Simulation summary

wurtzite zinc oxide, substitutional Ni impurity at the Zn site (Ni_Zn), charge 0, spin 1, about Cs symmetry, nucleus: Zn with 4 O at 1.97 to 1.98 Å, 3.28 Å from the atom with the most spin, mean of 2 alike; HSE06 (remark: rough, as it's sensitive to the k-mesh; the isotropic part lacks core polarization); isotropic ⁶⁷Zn hyperfine coupling a -0.95 MHz; axial ⁶⁷Zn hyperfine coupling b (A∥ = a + 2b) 0.13 MHz